Calculated properties

We ran r²SCAN+U on Li₈CoO₆ (space group P6₃cm) and found that its rms displacement at 298 K (Li, c) is 0.104 Å, its rms displacement at 298 K (Li, perpendicular to c) is 0.105 Å, its rms displacement at 298 K (Co, c) is 0.068 Å, its rms displacement at 298 K (Co, perpendicular to c) is 0.069 Å, its rms displacement at 298 K (O, c) is 0.083 Å and its rms displacement at 298 K (O, perpendicular to c) is 0.084 Å.

We ran r²SCAN with spin–orbit coupling on negative charge carriers (e⁻) in Al₂SeO₆ (space group Pnnm) and found that its highest power factor over relaxation time (300 K) is 9.5 ×10¹⁰ W/(m K² s), its highest power factor over relaxation time (600 K) is 20 ×10¹⁰ W/(m K² s) and its highest power factor over relaxation time (900 K) is 26 ×10¹⁰ W/(m K² s).

When KAuS (space group Cmcm) is calculated with r²SCAN+rVV10, the rms displacement at 298 K (S, a) is 0.175 Å, the rms displacement at 298 K (S, b) is 0.143 Å and the rms displacement at 298 K (S, c) is 0.161 Å.

We ran r²SCAN on Zn₂P₂S₇ (space group C2) (at 300 kelvin) and found that its lattice thermal conductivity (a) is 5.7 W/(m K), its lattice thermal conductivity (b) is 3.9 W/(m K) and its lattice thermal conductivity (c) is 4.8 W/(m K).

We ran HSE on As 3d5/2 core electrons in AuAsO₄ (space group C2/c) and found that its binding energy from the valence band top is 41.69 eV.

We ran r²SCAN on perovskite NdRhO₃ (space group Pnma) and found that its electron Frohlich coupling is 1.84, its electron polaron binding is 86 meV, its electron polaron mass is 4.0 m_e, its hole Frohlich coupling is 1.30, its hole polaron binding is 60 meV and its hole polaron mass is 2.3 m_e.

We ran r²SCAN on stannic selenite (space group Pa3̄) and found that its volume is 15.5 Å³ per atom.

When negative charge carriers (e⁻) in rhombohedral antimony tritelluride (space group R3̄m) is calculated with r²SCAN with spin–orbit coupling (remark: The undoped crystal's own electrons and holes change the coefficient by 10 μV/K or more up to 10¹⁸ per cm³ at 300 K, up to 10¹⁹ at 600 K and up to 10²⁰ at 900 K, and the second set's often at heavier doping and lower temperature too. Those values, of which some even have their sign reversed, hang on the gap, and on giving electrons and holes the same relaxation time. r2SCAN usually makes a gap too narrow. HSE06 gives these bands a gap of 0.05 eV), the Seebeck coefficient at 300 K (doping 1e+18 per cm³) is -195 μV/K, the Seebeck coefficient at 300 K (doping 1e+19 per cm³) is -155 μV/K, the Seebeck coefficient at 300 K (doping 1e+20 per cm³) is -62 μV/K and the Seebeck coefficient at 300 K (doping 1e+21 per cm³) is -42 μV/K.

When β-molybdenum digermanide (at 600 kelvin) is calculated with r²SCAN, the median free path (heat carriers) is 11 nm, the median speed (heat carriers) is 2.6 km/s and the median lifetime (heat carriers) is 5.2 ps.

We ran r²SCAN on La₃InO₆ (space group Cmc2₁) and found that its strongest infrared line is 249 cm-1, its strongest infrared line's intensity is 1795 km/mol, its total infrared intensity is 8270 km/mol and its highest polar longitudinal frequency is 610 cm-1.

When Mg₂Ge₃O₈ (space group C2/m) is calculated with r²SCAN, the vibrational free energy (50 K) is 79 meV/atom, the vibrational free energy (100 K) is 79 meV/atom, the vibrational free energy (200 K) is 73 meV/atom, the vibrational free energy (298 K) is 62 meV/atom, the vibrational free energy (600 K) is -7 meV/atom and the vibrational free energy (1000 K) is -151 meV/atom.

We ran r²SCAN and r²SCAN+rVV10 on Tl2O (space group R-3m) and found that its highest polar longitudinal frequency is 389 cm-1.

When stannite Ag₂CdSnS₄ is calculated with r²SCAN+rVV10 and r²SCAN (remark: signs depend on the cell's orientation), the piezoelectric stress coefficient (e14) is -0.35 C/m² and the piezoelectric stress coefficient (e36) is -0.30 C/m².

We ran HSE06 with spin–orbit coupling on YIr₄B₄ (space group P4₂/n) and found that its undoped Seebeck coefficient (a, 300 K) is 5 μV/K, its undoped Seebeck coefficient (a, 600 K) is -4 μV/K, its undoped Seebeck coefficient (a, 900 K) is -14 μV/K, its undoped Seebeck coefficient (c, 300 K) is 12 μV/K, its undoped Seebeck coefficient (c, 600 K) is 17 μV/K and its undoped Seebeck coefficient (c, 900 K) is 25 μV/K.

When BiInS3 (space group Ama2) is calculated with r²SCAN+rVV10, the volume is 25.1 Å³ per atom.

When negative charge carriers (e⁻) in MgCdTeSe (space group R3m) is calculated with HSE06 with spin–orbit coupling, the Seebeck coefficient at 300 K (doping 1e+18 per cm³) is -263 μV/K, the Seebeck coefficient at 300 K (doping 1e+19 per cm³) is -100 μV/K and the Seebeck coefficient at 300 K (doping 1e+20 per cm³) is -27 μV/K.

We ran PBEsol with spin–orbit coupling on B11 TiAu (space group P4/nmm) and found that its electron phonon coupling lambda is 0.24, its three lowest branches share of lambda is 38 %, its superconducting temperature is 0.00 K, its superconducting temperature anisotropic is 0.00 K, its Sommerfeld coefficient with phonon enhancement is 3.1 mJ/(K² mol of formula units) and its states of both spins at Fermi level is 0.52 per eV per atom.

When CdZnSi₂P₄ (space group I4̄) is calculated with r²SCAN (remark: signs depend on the cell's orientation), the piezoelectric strain coefficient (d14) is 1.1 pC/N, the piezoelectric strain coefficient (d15) is 0.2 pC/N, the piezoelectric strain coefficient (d31) is 0.0 pC/N and the piezoelectric strain coefficient (d36) is -1.1 pC/N.

When Si 2p core electrons in NbReSi (space group P6̄2m) (reference: silicon, in space group 227) is calculated with r²SCAN, the binding energy from the Fermi level is 99.23 eV, the binding energy shift is 0.44 eV, the initial state part of the shift is 0.56 eV and the screening part of the shift is -0.12 eV.

When p-type carriers in Bi₆O₈S (space group R3̄) is calculated with HSE06 with spin–orbit coupling, the Seebeck coefficient at 300 K (doping 1e+18 per cm³) is 663 μV/K, the Seebeck coefficient at 300 K (doping 1e+19 per cm³) is 466 μV/K, the Seebeck coefficient at 300 K (doping 1e+20 per cm³) is 280 μV/K and the Seebeck coefficient at 300 K (doping 1e+21 per cm³) is 122 μV/K.

When CoGa2Se4 (space group I-4) is calculated with r²SCAN, the highest phonon frequency is 266 cm-1, the highest longitudinal phonon frequency at gamma is 266 cm-1, the mean phonon frequency is 163 cm-1, the Debye temperature of the mean phonon frequency is 313 K, the widest phonon gap is 18 cm-1 and the zero point energy is 30.3 meV/atom.

When Cs₂Ti(IO₃)₆ (space group R3̄) (at 300 kelvin) is calculated with r²SCAN, the lattice thermal conductivity is 1.0 W/(m K), the isotopically pure lattice thermal conductivity is 1.0 W/(m K), the lattice thermal conductivity in 100 nm grains is 0.90 W/(m K), the lattice thermal diffusivity is 0.54 mm²/s, the isochoric heat capacity is 1.90 MJ/(m³ K) and the heat capacity weighted anharmonic linewidth percent of frequency is 3.7.

When Cs₃GdSb₂O₆ (space group P3̄m1) (at 600 kelvin) is calculated with r²SCAN, the lattice thermal conductivity (a) is 1.4 W/(m K), the lattice thermal conductivity (b) is 1.4 W/(m K) and the lattice thermal conductivity (c) is 0.57 W/(m K).

When Bi2Te2O7 (space group C2/m) is calculated with r²SCAN, the volume is 16.8 Å³ per atom.